Simulation summary

When amorphous Si oxynitride with 62% N is calculated with r2SCAN (remark: a learned potential made the glass), the static dielectric constant is 7.08.
We ran r2SCAN on a-Si15B17N38H30 (mass density 2.367 g cm⁻³) (remark: a learned potential made the glass) and found that its static dielectric constant is 7.00.
When a-Ge43Si8Se24S25 is calculated with r2SCAN (remark: a learned potential made the glass), the static dielectric constant is 16.9.
We ran r2SCAN on amorphous 84.4SiO2·11.6P2O5·4B2O3 (remark: a learned potential made the glass) and found that its static dielectric constant is 4.04.